Calculated properties

formula; space group; case; functional; remark; result; observed
Ag₃AsSe₄; #215; Cl_Se, 1 in 16; DFT-LDA; -; DOS near EF (about ±0.4 eV) 0.400 states/eV per atom; -
Sc-Fe-Pt compound ScFe₂Pt₉; #123; Co_Pt (site 4 of 4), 11.1% Co; HSE12; not the ground state; "DOS near EF (about ±0.4 eV) 0.230 states/eV per atom; spin polarization P close to the Fermi level -17.00 %; total spin moment ms of the cell 12.73 μ_B; maximum atom-resolved spin moment 3.952 μ_B"; -
La-Au-Ga compound La₆AuGa; #12; Zn_Ga, 1 in 4; HSE; doubtful: the cells may differ in a second way, such as a distortion that only some of them made, so their differences needn't come from the stated change; DOS near EF (about ±0.4 eV) 1.005 states/eV per atom; -
yttrium niobium carbide Y₂Nb₂C₃; #12; (001) face, 10.9 Å film; r2SCAN+D3(BJ); -; vacuum work function 3.69 eV; -
titanium tin tantalum sulfide TiSnTaS₆; #8; Sᵢ⁰, 27-atom cell, from the pure elements; r2SCAN+D3(BJ); -; E_f 1.68 eV; -
W-Ir-Rh compound WIrRh; #11; -; mBEEF; doubtful: it includes the strain energy of another functional's geometry; formation energy from the elements -0.27 eV atom⁻¹; -
zirconium nitride ZrN; #189; -; AM05; -; calculated band-gap energy 0.00 eV; ZrN (NaCl type, Fm-3m): band gap = 0 eV (a metal, no gap)
zirconium rhodium phosphide ZrRhP; #62; Au_Rh, 1 in 8; TM; doubtful: it includes the strain energy of another functional's geometry; substitution energy E_sub 2.34 eV; -
LiNbO3-type MgTiO3; R3c; -; SG4; -; calculated band-gap energy 3.43 eV; MgTiO3 (geikielite, R-3): band gap = 3.7 eV
titanium silicide Ti₁₃Si₃; #25; Va_Ti⁰ (site 7 of 9), 32-atom cell, Si-rich; r2SCAN+rVV10; -; E_f 1.25 eV; -
Co4Pt3; I4/mmm; (100) surface, 6.6 Å film; r²SCAN; -; "DOS near EF (about ±0.2 eV) 0.858 states/eV per atom; spin polarization P close to the Fermi level -58.55 %; maximum atom-resolved spin moment 2.186 μ_B"; -
CN₃Ti₂V₂; #166; -; GGA-PBEsol; -; lowest optical phonon frequency at Γ (imaginary shown as negative) 118.8 1/cm; -
SScTe; #63; Oᵢ⁰, 36-atom cell, from the pure elements; r²SCAN; -; E_f -2.24 eV; -
Ru-Al compound RuAl₈; -; slab model of the (100) surface, about 13 Å thick ({110} on the underlying cubic axes), with Ti for the outermost Al; GGA-PBEsol; -; magnetic moment per atom 0.04 μB/atom; -
La-Pt compound La₄Pt; #87; Cᵢ⁰, 25-atom cell; r2SCAN+D3(BJ)-ATM; -; DOS near EF (about ±0.4 eV) 1.144 states/eV per atom; -
Ta-Mn-Ru-Ga compound TaMnRuGa; #216; -; HSE; -; magnetic moment per atom 0.25 μB/atom; -
S₂Sb₄SeTe₃; #8; ultrathin sheet, 2 layers; PET-OMat-S+D3(BJ) (machine-learned potential); -; cleavage energy 0.42 J m-2; -
Y-Ag-Al compound YAg₈Al₄; #12; Pb_Ag (12-fold site), 1 in 16; r²SCAN; doubtful: it includes the strain energy of another functional's geometry; substitution energy E_sub 1.17 eV; -
titanium iron hydride TiFeH; #51; -; r²SCAN; doubtful: the cells may be in different spin or electronic states, so their differences needn't come from the stated change; "lattice parameter a 4.225 angstrom; unit-cell edge length b 2.888 angstrom; c-axis length 4.544 angstrom; density ρ 6.273 g/cm3"; -
Ta8Co; I4/mmm; -; HISS; -; calculated band-gap energy 0.00 eV; -
Ca-Pd-Cu compound Ca₃PdCu; #11; (010) face, 8.3 Å film; HSE; -; calculated band-gap energy 0.00 eV; -
Ag4Al3; R3m; (11-20) surface, 7.3 Å film; r²SCAN; -; "average distance from each atom to its closest neighbor 2.710 angstrom; distance between the top and bottom atomic planes of the slab 5.869 angstrom; minimum nearest-neighbour distance 2.649 angstrom"; -
Hf₄SSe₉Ti; #8; ultrathin sheet, 1 layer; HSE06+D3; -; calculated band-gap energy 1.00 eV; -
CsTe; Pbam; Bi substituting for Te, 1 in 16; GGA-PBEsol; -; "total spin moment ms of the cell 0.986 μ_B; maximum atom-resolved spin moment 0.244 μ_B"; -
rubidium sodium mercury bromide RbNaHg₂Br₆; #148; (112̄0) face, 3.6 Å film; HSE; doubtful: the cells may differ in a second way, such as a distortion that only some of them made, so their differences needn't come from the stated change; ionization potential 7.14 eV; -
Mn2Fe4Ni; R-3m; -; MACE-MPA-0 (machine-learned potential); -; incompressibility 105 GPa; -
monoclinic MgO₄W; -; Ti_W, 1 in 8; HSE; -; "calculated HOMO-LUMO energy gap ΔEHL 2.461 eV; total spin moment ms of the cell 2 μ_B; maximum atom-resolved spin moment 0.840 μ_B"; -
Mn-Ir-Al compound MnIr₃Al₂; #164; (101̄0) face, 11.0 Å film; r²SCAN; -; surface energy γ 2.63 J m-2; -
Co-Ni-Al compound Co₃Ni₂Al₅; -; slab model of the (101) surface, about 11 Å thick ({510} on the underlying cubic axes), with Si for the outermost Al; GGA-PBEsol; -; "average distance from each atom to its closest neighbor 2.397 angstrom; height difference Δz between the highest and lowest atoms 10.31 angstrom; distance from a substituted site to the nearest host atom in the film 2.231 angstrom"; -
Cd₂HgS₂Se; #44; -; GGA-PBEsol; -; lowest optical phonon frequency at Γ (imaginary shown as negative) 27.25 1/cm; -
Nb-Ni compound NbNi₂; #139; -; HSE; doubtful: it includes the strain energy of another functional's geometry; formation energy from the elements -0.22 eV atom⁻¹; -
InGaZnO4; R3m; Li substituting for Ga, 1 in 7; WC; doubtful: it includes the strain energy of another functional's geometry; substitution energy E_sub 3.19 eV; -